crystal	system	theory	remark	In 3d5/2 relative binding energy (substrate line set to zero) [eV]	In 3d5/2 XPS shift due to initial-state effects, measured from the substrate's own peak [eV]	final-state component of the In 3d5/2 CLS (referenced to the substrate line) [eV]
clean bixbyite In2O3(111) surface	surface In atom (bonded to 5 O, and to Cl of the adsorbate; 1.0 Å below the adsorbate-free surface's top heavy atom; one of 2 alike) beside reacted SiMe3Cl (split into C3H9Si (on O) and Cl (on In)), surface coverage 0.56 nm⁻²	r2SCAN ΔSCF on r2SCAN+rVV10 geometries	its lab check passed, but had no case like this; other products may be lower	0.21	0.13	0.08
clean amorphous InGaZnO4	surface In atom (bonded to 4 O, and to N of the adsorbate; 1.1 Å below the adsorbate-free surface's top heavy atom) beside intact adsorbed Sn(NMe2)4, surface coverage 0.86 nm⁻²	r2SCAN ΔSCF on r2SCAN+rVV10 geometries	its lab check passed, but had no case like this; one small patch, and a learned potential made the glass	-0.23	-0.19	-0.04